Simulation summary

Crystal  System  Functional  net spin moment [μ_B/atom]
CsCl-type iron monoaluminide  spin polarization neglected  r2SCAN  0.0